Calculated properties

Within CHGNet 0.3.0 (machine-learned potential), CoPd3 intermetallic (P4/mmm, tetragonal) (under biaxial strain of +1% in the (001) plane) (remark: without LO-TO splitting) is found to have a highest-frequency Γ mode without LO–TO splitting of 159 cm⁻¹.
Within PET-OMat-S (machine-learned potential), In4P2BiSb (P3m1, trigonal) (remark: without LO-TO splitting) is found to have a highest-frequency Γ mode without LO–TO splitting of 288 cm⁻¹.
Within GGA-PBEsol, Pb2Zn2SSe3 (Pm) (remark: without LO-TO splitting) is found to have a highest-frequency Γ mode without LO–TO splitting of 247 cm⁻¹.
Rh3Zn2Sb (rhodium zinc antimonide) (P-3m1, trigonal) (uniaxial [11-20] strain of +3%, laterally clamped) was studied in r²SCAN (remark: without LO-TO splitting), where its highest-frequency Γ mode without LO–TO splitting equals 196 cm⁻¹.
LuTaO4 (lutetium orthotantalate) (Cmc21, orthorhombic) (at the lattice parameters of LaTaO4) was studied in GGA-PBEsol (remark: without LO-TO splitting), where its highest-frequency Γ mode without LO–TO splitting equals 870 cm⁻¹.
In3AlNP3 (Cm, monoclinic) ([001]–[010] shear strain: +3.6%) was studied in GFN1-xTB (tight binding) (remark: without LO-TO splitting), where its highest-frequency Γ mode without LO–TO splitting equals 394 cm⁻¹.
Within optB88-vdW, MgRhPdGa (F-43m) (remark: without LO-TO splitting) is found to have a highest-frequency Γ mode without LO–TO splitting of 301 cm⁻¹.
Within GGA-PBEsol, WMoRu3Ag3 intermetallic (Amm2, orthorhombic) (remark: without LO-TO splitting) is found to have a highest-frequency Γ mode without LO–TO splitting of 234 cm⁻¹.